Computed values

| crystal | system | functional | remark | net growth per cycle (GPC) of W at 100 °C [atoms/nm²] |
|---|---|---|---|---|
| thermal ALD of W on W(110) from WCl6, then HCOOH | doses: 10 Pa for 2 s then 100 Pa for 10 s, with 5 s purges | a mean-field microkinetic model on optB88-vdW//rev-vdW-DF2 (worse than guessing on published processes) | this model missed its lab check; saturation is unsure, as dense layers rebuild the surface; no growth of W, with solid WCl4 favoured; that may be false, as this functional puts deposition too far uphill | 0.00 |